First-principles data

compound  space group  system  functional  E<sub>vac</sub> − E<sub>VBM</sub> [eV]  experiment
h-MgO(10-10) surface  P6<sub>3</sub>/mmc  9.1 Å thick layer  DFT (LDA)  5.59  MgO (Fm-3m): ionisation energy 6.7 eV (MIES)
WMoSe4  Pmma  sheet, 1 layer  PBE+D3(BJ)  5.17  -